Formula	Case	Functional	Remark	Mo 3d5/2 core-level binding energy (CLBE, Fermi-level reference, aligned to one measured peak) [eV]	Mo 3d5/2 core-level shift with respect to the substrate line [eV]
bare (110)-oriented molybdenum surface	surface Mo atom (bonded to 10 Mo, and to Cl of the adsorbate; level with the adsorbate-free surface's top heavy atom; one of 5 alike) beside the adsorbed product of the step MoO2Cl* → MoO2* + Cl* (earlier: MoO2Cl2 dissociates at its bond to Cl), θ = 0.89 nm⁻²	PBEsol ΔSCF on r2SCAN+rVV10 geometries	its lab check passed, but had no case like this; the product may have lower forms	227.73	-0.17